| Compound | System | Theory | Remark | Segregation energy from the tenth atomic layer to the second atomic layer (negative if favourable) [eV] | Segregation energy from the tenth atomic layer to the fourth atomic layer (negative if favourable) [eV] | Segregation energy from the tenth atomic layer to the sixth atomic layer (negative if favourable) [eV] | Segregation energy from the tenth atomic layer to the eighth atomic layer (negative if favourable) [eV] |
|---|---|---|---|---|---|---|---|
| GaP(001)-2×2:H | neutral Al atom on Ga's site, one H on each dimer, 1.18 nm² cell | r2SCAN+rVV10 | this method missed its lab check | 0.03 | -0.02 | 0.00 | 0.00 |